Calculated properties

At the DFT-r2SCAN level, a neutral Au-on-Cu antisite in ZrAuCu4 (F-43m) (24-atom cell) shows a density of electronic states g(E) within roughly 0.4 eV on either side of the Fermi level of 0.429 states/eV per atom.
According to r2SCAN+D3(BJ), the (001) surface of MgZnSi2O6 (C2/c) (5.0 Å film) has an E_vac − E_VBM of 6.2 eV.
At the r2SCAN+D3(BJ)-ATM level, Cd2SnO4 (Pbam) shows an E_form of -1.6 eV atom⁻¹.
According to r2SCAN+rVV10, tetragonal Mg2Hg4MnZnTe8 (I-42m, No. 121) (remark: doubtful: it includes the strain energy of another functional's geometry) has an E_form of -0.5 eV atom⁻¹.